Computed values

With GFN1-xTB (tight binding), we obtain for α-GaN (+0.5% biaxial strain in the (0001) plane) a strain energy per atom of 0.448 meV per atom and a mean in-plane stress σ_∥ (positive = tensile) of 1.086 GPa.
Calculations on GeSiN2O [P21] (+2.25% biaxial strain in the (100) plane) with HSEsol (remark: doubtful: it includes the strain energy of another functional's geometry) yield a strain energy per atom of 19.81 meV per atom.
Calculations on Zr2NCl [#187] (-1.2% biaxial strain in the (0001) plane) with PET-OMat-S (machine-learned potential) yield a strain energy per atom of 5.325 meV per atom and a mean in-plane stress σ_∥ (positive = tensile) of -4.768 GPa.
Calculations on Ga3PAs2 [#44] (+2.25% shear strain between [010] and [100]) with SevenNet-l3i5 (machine-learned potential) yield a strain energy per atom of 0.815 meV per atom and a shearing stress of 0.516 GPa.